First-principles data

Task: estimate the DD-PBE0 on HSE06 geometries result for a substitutional Tl atom (Tl<sub>Si</sub>) in c-Si (charge 0, spin 1/2, about C3v symmetry, nucleus: Si with 4 Si at 2.35 to 2.36 Å, 6.14 Å from the atom with the most spin, mean of 3 alike) (remark: probably depends on the cell's size; the isotropic part lacks core polarization).
Answer: A<sub>iso</sub>(²⁹Si) -2.88 MHz and anisotropic ²⁹Si hyperfine constant b (A∥ = a + 2b) -3.29 MHz